DFT results

Compound	System	Method	Remark	²⁷Al isotropic hyperfine coupling constant [MHz]	²⁷Al anisotropic hyperfine constant b (A∥ = a + 2b) [MHz]
wurtzite aluminum nitride	vanadium atom occupying an aluminum lattice site, charge 0, spin 1, about C3v symmetry, nucleus: Al with 4 N at 1.88 to 1.90 Å, 3.13 Å from the atom with the most spin, mean of 6 alike	PBEsol on HSE06 geometries	the isotropic part lacks core polarization	9.92	0.82